Ba2MgB6O12 (R-3, no. 148), (0001) face, Ba-terminated, with B3O6 beneath, from the bulk band edges / HSE06 hybrid DFT / E_vac − E_CBM: -0.8 eV
Ag3MnBr8 (C2/m) / r2SCAN+U+rVV10 / net magnetic moment of the monolayer: 4 μB per formula unit / layer thickness d (between outermost atomic centres): 3.19 Å / single-layer strain on separation from the parent crystal: -0.3 % / centre-to-centre layer separation in the crystal: 6.03 Å / minimum interatomic separation between neighbouring layers: 3.47 Å
FePd2Se2 (Ibam, no. 72), neutral Fe vacancy defect, Fe-rich growth conditions / r2SCAN meta-GGA / formation energy before relaxation: 0.73 eV / net magnetic moment change Δμ: 1.9 μ_B
RuIrO4 (I41md, no. 109), (1 0 1) face, terminated by half a layer of Ru, with O and IrO2 beneath / r2SCAN meta-GGA / work function: 4.9 eV